Simulation summary

With r²SCAN, we obtain for MoAlInO6 [P42nm, tetragonal] a shear modulus G of 96.6 GPa, an E-modulus of 251 GPa, a negative ratio of transverse to axial strain of 0.30, a crystal density of 5.67 g cm⁻³, a bulk modulus of 210 GPa and an elastic anisotropy (universal index) of 1.1. Calculations on Y5BSe4 [I4/m, tetragonal] with r²SCAN yield a shear modulus G of 52.1 GPa, an E-modulus of 128 GPa, a negative ratio of transverse to axial strain of 0.23, a crystal density of 5.50 g cm⁻³, a bulk modulus of 78.4 GPa and an elastic anisotropy (universal index) of 0.56. Calculations on In7Mg5Sr [Imm2, orthorhombic] with r²SCAN yield a shear modulus G of 18.6 GPa, an E-modulus of 48.8 GPa, a negative ratio of transverse to axial strain of 0.31, a crystal density of 5.20 g cm⁻³, a bulk modulus of 42.2 GPa and an elastic anisotropy (universal index) of 0.15. Calculations on HfSbS [C2/m, monoclinic] with r²SCAN yield a shear modulus G of 22.1 GPa, an E-modulus of 56.4 GPa, a negative ratio of transverse to axial strain of 0.27, a crystal density of 7.81 g cm⁻³, a bulk modulus of 32.3 GPa and an elastic anisotropy (universal index) of 5.0. Calculations on InNiO3 [R3c, rhombohedral] with r2SCAN+U yield a shear modulus G of 68.0 GPa, an E-modulus of 179 GPa, a negative ratio of transverse to axial strain of 0.32, a crystal density of 6.92 g cm⁻³, a bulk modulus of 158 GPa and an elastic anisotropy (universal index) of 0.16. Calculations on 2H-cuprous chromite with r2SCAN+U yield a shear modulus G of 60.9 GPa, an E-modulus of 163 GPa, a negative ratio of transverse to axial strain of 0.34, a crystal density of 5.62 g cm⁻³, a bulk modulus of 160 GPa and an elastic anisotropy (universal index) of 2.0. Experiment gives CuCrO2 (delafossite, rhombohedral, R-3m) a bulk modulus of 156 GPa (powder, high-pressure XRD). Calculations on MgPdZn [Cmcm] with r²SCAN yield a shear modulus G of 41.1 GPa, an E-modulus of 109 GPa, a negative ratio of transverse to axial strain of 0.32, a crystal density of 7.13 g cm⁻³, a bulk modulus of 101 GPa and an elastic anisotropy (universal index) of 2.8. Calculations on GeVO5P [P-1, triclinic] with r2SCAN+U yield a shear modulus G of 45.5 GPa, an E-modulus of 101 GPa, a negative ratio of transverse to axial strain of 0.11, a crystal density of 3.90 g cm⁻³, a bulk modulus of 37.6 GPa and an elastic anisotropy (universal index) of 1.2.